Simulation summary

Crystal & Space group & Case & Theory & Result \\
\hline
CuMgSb & Cmc2₁ & neutral Mg on the Sb site, 24-atom host supercell, chemical potentials taken from the elemental phases & r2SCAN & defect formation energy 1.6 eV \\
Al₇Zn₄Y₃ & C2/m & Ga replacing Zn (9-fold site), site fraction 1/12 & BEEF-vdW & density of states N(E) averaged over approximately E_F ± 0.4 eV 0.360 states/eV per atom \\